{"compound": "Mg4Nb2O9", "space_group": "P63/m", "method": "SevenNet-l3i5+D3(BJ) (machine-learned potential)", "elastic constant C44 [GPa]": 50.15, "isotropic Poisson ratio (VRH)": 0.289, "longitudinal wave velocity of the polycrystalline aggregate [km/s]": 7.045, "polycrystalline shear wave velocity [km/s]": 3.837, "ΘD (elastic) [K]": 570.1}